r2SCAN predicts that the (131) surface of Rb4SrO2(O2) (space group Cccm) has a surface energy per unit area of 0.32 J/m^2.